## YScO3 (yttrium scandate) (Pnma, orthorhombic)
r²SCAN results
volumetric mass density: 4.93 g cm⁻³
E_compound − E_competing phases: 15 meV per atom
E_coh: 7.19 eV per atom
experiment: density = 4.931 g/cm³ (perovskite, from unit-cell volume)

## Ta3W2C4 (P-3m1, trigonal)
r²SCAN results
net magnetic moment μ: 0.0 Bohr magnetons per atom

## Rb2PtBr5 (I4/mmm, tetragonal)
r²SCAN results
net magnetic moment μ: 0.0 Bohr magnetons per atom

## Ag2Ta4O11 (Cm, monoclinic)
r²SCAN results
E_form: -2.6 eV per atom

## LiNiFe4O8 (R3m, rhombohedral)
r2SCAN+U results
largest local moment: 3.93 Bohr magnetons
magnetization: 0.57 T
min(E_non-FM) − EFM: -221 meV per magnetic atom

## Tl6GeO4(AsO4) (P3, trigonal)
r²SCAN results
atomic volume: 21 Å³/atom

## CaMo2B6 (P6/mmm)
GGA-PBE results
bulk modulus K: 233 GPa

## Ag5Au3Hg4P8 (P2/m, monoclinic)
r2SCAN+rVV10 results
G: 19 GPa
E-modulus: 51 GPa